DFT results

Task: estimate the r2SCAN and r2SCAN+rVV10 result for Zn3TeSe2 (space group Cc, #9).
Answer: highest LO frequency of the IR-active modes 242 cm⁻¹

Task: estimate the r2SCAN and r2SCAN+rVV10 result for alpha-lead(II) oxide.
Answer: highest LO frequency of the IR-active modes 491 cm⁻¹

Q: What does r²SCAN give for zinc iridium selenide (ZnIr2Se4) (space group Fd-3m, #227)?
A: The highest LO frequency of the IR-active modes is 251 cm⁻¹.

Q: What does r²SCAN give for AgPS2 (space group C2/c, #15)?
A: The highest LO frequency of the IR-active modes is 500 cm⁻¹.